Simulation summary

When AlCsGeO4 (space group Pmma, #51) is calculated with r2SCAN meta-GGA, the ρ is 4.18 g cm⁻³ and the crystal binding energy relative to isolated atoms is 5.21 eV per atom.